Compound; Space group; Theory; Result
Au3 Ge1 Sc4; R-3m; DFT (r2SCAN); "interband ε2 (0.5 eV) 91; interband ε2 (0.75 eV) 31; interband ε2 (1 eV) 19; interband ε2 (1.25 eV) 13; interband ε2 (1.5 eV) 11; interband ε2 (2 eV) 9.6"
NbNi3Si2; C2/m; DFT (r2SCAN); "interband ε2 (3 eV) 15; interband ε2 (5 eV) 10"
Ag5GaAl; Cmcm; DFT (r2SCAN); "interband ε2 (0.5 eV) 75; interband ε2 (0.75 eV) 64; interband ε2 (1 eV) 51; interband ε2 (1.25 eV) 32; interband ε2 (1.5 eV) 25; interband ε2 (2 eV) 17"
C3 N3 S2 Ti8; P-3m1; DFT (r2SCAN); "interband ε2 (0.5 eV) 71; interband ε2 (0.75 eV) 52; interband ε2 (1 eV) 52; interband ε2 (1.25 eV) 36; interband ε2 (1.5 eV) 27; interband ε2 (2 eV) 14"
Ga1 Nb14 Ta1; P4/mmm; DFT (r2SCAN); "interband ε2 (3 eV) 18; interband ε2 (5 eV) 18"
Ag2 Ti1 Zn4; Cmmm; DFT (r2SCAN); "interband ε2 (0.5 eV) 58; interband ε2 (0.75 eV) 49; interband ε2 (1 eV) 33; interband ε2 (1.25 eV) 34; interband ε2 (1.5 eV) 27; interband ε2 (2 eV) 33"
C1 Pb1 Th2; R-3m; DFT (r2SCAN); "interband ε2 (0.5 eV) 26; interband ε2 (0.75 eV) 22; interband ε2 (1 eV) 25; interband ε2 (1.25 eV) 22; interband ε2 (1.5 eV) 21; interband ε2 (2 eV) 18"
As1 P2 S1 Sc4; P2/m; DFT (r2SCAN); "interband ε2 (0.5 eV) 2.9; interband ε2 (0.75 eV) 1.0; interband ε2 (1 eV) 2.3; interband ε2 (1.25 eV) 4.7; interband ε2 (1.5 eV) 7.1; interband ε2 (2 eV) 8.1"